At the DFT-r2SCAN level, calcium metagermanate (P-1, #2) shows an electron effective mass m_e* at 19° to [1−10] of 0.43 m_e, an electron effective mass m_e* at 13° to [111] of 0.47 m_e and an electron effective mass m_e* at 2° to [10−1] of 0.48 m_e.
According to DFT-r2SCAN, AlCu2InRh2Zr2 (P-4m2, #115) has a spectral reflectance R(λ) at 450 nm of 51 %, a spectral reflectance R(λ) at 550 nm of 47 %, a spectral reflectance R(λ) at 633 nm of 37 % and a spectral reflectance R(λ) at 650 nm of 37 %.
At the r2SCAN+rVV10 level, GeHgS3 (P-1, #2) shows an average Bader volume per Hg atom of 25.1 Å³, an average Bader volume per Ge atom of 12.6 Å³ and an average Bader volume per S atom of 27.1 Å³.
According to DFT-r2SCAN, AsP2S3Th6 (C2/m, #12) has a formation enthalpy of -1.88 eV/atom.
According to DFT-r2SCAN, GdO8P2Yb (I-4m2, #119) has a theoretical min. direct gap of 0.81 eV and a theoretical SOC-corrected band gap of 0.74 eV.
At the r2SCAN+rVV10 level, Ba2InSe4 (P21/m, #11) (remark: metallic, and in good metals electrons carry most of the heat) shows a K/μ of 1.96, a P-wave velocity V_P of 3.35 km s⁻¹, a S-wave velocity V_S of 1.85 km s⁻¹, a Debye-averaged speed of sound of 2.06 km s⁻¹, a Debye temperature (Θ_D) of 195 K and a κ_min of 0.40 W m-1 K-1.
At the DFT-r2SCAN level, Ce2GeN5Zr (Cmc21, #36) shows a mean atomic volume of 13.2 Å³ per atom.
According to r2SCAN+rVV10, Ba3Bi2 (P-3m1) has a mean atomic volume of 46.0 Å³ per atom.
According to DFT-r2SCAN, CrRu5 (Cm, #8) has an electronic density of states at the Fermi level N(E_F) of 0.79 per eV per atom.
According to r2SCAN+U, Am6MgO12W (R-3, #148) has a magnitude of the Am spin magnetic moment with spin-orbit coupling of 5.27 μ_B and a magnitude of the W spin magnetic moment with spin-orbit coupling of 0.48 μ_B.
At the DFT-r2SCAN level, Cu2Ga3Zr (Cmmm, #65) shows a ρλ along the worst axis of 23.6 ×10⁻¹⁶ Ω m².
At the DFT-r2SCAN level, Au2GaSn (Pmmn, #59) shows an ε_2 at 3 eV excluding the intraband (Drude) term of 9.2 and an ε_2 at 5 eV excluding the intraband (Drude) term of 3.8.
At the r2SCAN+rVV10 level, BaHI2 (C2/m, #12) shows a formation enthalpy of -1.51 eV/atom.
At the DFT-r2SCAN level, PRh4Si3 (Pm, #6) shows a 4d orbital population per Rh atom (occupied states) of 8.3, a centre of gravity of the occupied Rh 4d states with respect to the Fermi energy of -3.32 eV, a 3p orbital population per Si atom (occupied states) of 2.6, a centre of gravity of the occupied Si 3p states with respect to the Fermi energy of -4.21 eV, a 3p orbital population per P atom (occupied states) of 3.3 and a centre of gravity of the occupied P 3p states with respect to the Fermi energy of -5.02 eV.
According to DFT-r2SCAN, LaPd6Sb3 (P1, #1) has an electronic density of states at the Fermi level N(E_F) of 0.45 per eV per atom.
At the r2SCAN+rVV10 level, Br6Li2NaPu (R3, #146) shows a DOS effective mass m_d* of the conduction band of 24 m_e, an effective density of states in the conduction band at 300 K of 3e+21 cm^-3, a gap to the next-higher conduction band in the same spin channel of 0.00 eV, an absolute energy difference between the majority- and minority-spin conduction band edges of 1.67 eV, a hole DOS mass m_dh of 26 m_e and a hole effective density of states (Nv) at 300 K of 3.3e+21 cm^-3.